Compound & Symmetry & Case & Functional & Remark & Result \\
\hline
Hf(N(CH3)2)2Cp(NH) adsorbed on Hf/N-terminated HfN(100) & - & - & rev-vdW-DF2 & - & longest C-C bond length in the adsorbate 1.42 Å \\
Si & Fd-3m & interstitial Mg at the perfect 60° dislocation, Burgers vector 1/2⟨110⟩, line along ⟨110⟩, glide plane (111), core structure: glide set, with a 5/7 ring and its core atoms paired along the line, one defect per 15.4 Å of line & DFT (r2SCAN) & - & shortest interatomic distance to Mg at the core in charge state 0 2.56 Å; Löwdin atomic charge of Mg at the dislocation core (defect charge state 0) 1.39 e; distance of the lowest-energy site from the dislocation core centre, charge state 0 2.5 Å; excess Voronoi volume, in the undecorated dislocation core, of the lowest-energy site for defect charge 0 3.0 % \\
ZrSiO4 & I41/amd & La on Zr's site next to N on O's site, charge +1, spin 1/2, about C1 symmetry & PBEsol on HSE06 geometries & a lower, rearranged state exists & integrated spin density summed over all La sites 0.02 electrons; integrated spin density summed over all N sites 0.57 electrons; integrated spin density summed over all O sites 0.38 electrons; integrated spin density summed over all Si sites 0.01 electrons; integrated spin density summed over all Zr sites 0.01 electrons \\
monoclinic HfO2 & P21/c & Sr on Hf's site next to W on Hf's site, charge -2, spin 1, about C1 symmetry, nucleus: W with 7 O at 1.95 to 2.24 Å, part of the defect and with the most spin & hybrid DFT (HSE06) & transition-metal guests' couplings missed their lab check; much of the isotropic part may be the PAW potential's error; the PAW potential made test molecules' isotropic parts too large; the orbital term is left out, and may be large; the isotropic part lacks core polarization; in a test radical the isotropic part was over 25% off the all-electron value & smallest-magnitude principal value of A(¹⁸³W) -158 MHz; ¹⁸³W hyperfine tensor principal value of intermediate magnitude -179 MHz; ¹⁸³W hyperfine coupling A_zz (principal component with the largest absolute value) -198 MHz \\
clean Ta(110) & - & F atom (in F4W; bonded to W, and to Ta of the surface; one of 3 alike) of reacted WF6 (split into F4W (on Ta) and 2 × F (on Ta)), adsorbed at an areal density of 0.81/nm² & r²SCAN+rVV10 & other products may be lower & internuclear distance of the fluorine-tungsten bond 2.02 Å; bond length between adsorbate F and surface Ta 2.12 Å; height z (z = 0 at the top heavy atom of the adsorbate-free surface) 2.4 Å \\
short-circuited Mo(110)/Hf0.5Zr0.5O2(001)/Mo(110) capacitor with a polar Pca2_1 film & - & thickness 8 cation planes, ordered alloy, bcc Mo electrodes strained onto the film, abrupt single-domain, P with respect to cubic fluorite, top interface with its first electrode layer replaced by Ti & TASK on r²SCAN+rVV10 geometries & not checked against measurements; a band edge is near the Fermi level in r2SCAN+rVV10, so carriers may spill into the film; electrons in the film probably pin an interface's barrier; such voltages were far off in lab checks, mostly with the wrong sign & (φ_n^top − φ_n^bottom)/e at zero displacement field -1.07 V \\
amorphous In-Ga-Zn oxide (In:Ga:Zn = 1:1:4) & - & O atom (neighbours Ga at 1.82 Å (which has 4 O), Zn at 1.90 Å (3 O), Zn at 1.95 Å (4 O); 3.13 Å from the defect) at an O vacancy (charge 0; the missing O was bonded to 3 Zn; nearest metals Zn at 1.6 Å, Zn at 1.7 Å, Zn at 2.1 Å, Zn at 3.0 Å and Zn at 3.0 Å) & HSE06 ΔSCF on r²SCAN geometries & not checked against measurements; a learned potential made the glass & ΔE_B(O 1s) with respect to the pristine-film O average -0.17 eV \\
substitutional Ru on a Si site at the C54 TiSi2(001)/Ti-terminated TiN(111) coincidence interface & - & substituting on the most open Si site, one solute atom per 1.38 nm², matched at 7:19 surface cells, rotated by 4.2°, TiN strained by -3.1% and -3.6%, with a the shortest axis and c the longest & DFT (r2SCAN) & not checked against measurements; an idealized interface, with no sites tried inside the TiN; may depend strongly on the coverage; the host has moments that may be an artifact; the interface was relaxed in a higher electronic state; the solute relaxes over 1 Å off that site & segregation energy relative to a substitutional site in bulk TiSi2 (negative = favorable segregation) -1.60 eV \\
Sb in place of one Ti atom 1.3 Å below the Si-terminated C49-TiSi2(021) surface & - & axes a < c < b, Sb relaxes off the site & BEEF-vdW on rescaled rev-vdW-DF2 geometries & the same calculation in rev-vdW-DF2 missed its lab check on pure metals; the real surface would probably be partly covered by its own adatoms; reference state: metastable, as a structure with a displaced host atom lies over 1 eV lower & segregation energy E_seg with respect to the same type of site at a depth of 4.5 Å (negative if this site is favoured) -3.41 eV \\
amorphous GaZnO_x (Ga/Zn = 1/2) & - & Ga atom (bonded to 4 O; 2.99 Å from the defect) at an O vacancy holding one H (charge +1; as H on metal; the missing O was bonded to 1 Ga and 2 Zn; nearest metals Ga at 1.7 Å, Zn at 2.0 Å, Zn at 2.1 Å, Ga at 3.0 Å and Zn at 3.4 Å) & DFT (r2SCAN) & not checked against measurements; a learned potential made the glass; without the cell's charged background, about 0.2 eV higher per unit of positive charge; with the core hole its sign may differ & Ga 1s binding energy shift without final-state effects, relative to the Ga average in the defect-free film 0.09 eV; initial-state contribution to the Ga 1s binding energy shift, referenced to the same atom with no defect present 0.28 eV \\
3C-SiC & F-43m, #216 & copper-on-silicon substitution, 3C polytype, charge +1, spin 1, about C3v symmetry, nucleus: Si with 4 C at 1.87 to 1.89 Å, 3.11 Å from the atom with the most spin, mean of 6 alike & hybrid DFT (HSE06) & the isotropic part lacks core polarization & ²⁹Si isotropic hf coupling (A_xx + A_yy + A_zz)/3 7.22 MHz; ²⁹Si anisotropic HFCC A_aniso (A∥ = A_iso + 2A_aniso) -0.73 MHz \\
a-InGaZnO4 (6.9 OH/nm²) & - & band of the bend of OH bonded to Ga and In (the higher in wavenumber of 2 such; one mode per cell) at the reacting site after the step O-AlCl2* + H2O → O-AlCl(OH)* + HCl (earlier: AlCl3 monomer binds at O-H and loses Cl as HCl), cell area 1.2 nm² & r²SCAN+rVV10 & such values missed their lab check in r2SCAN+rVV10; one small patch, and a learned potential made the glass; noisy force constants; the product may have lower forms & harm. freq. 1117 1/cm; harmonic frequency with H replaced by D 821 1/cm \\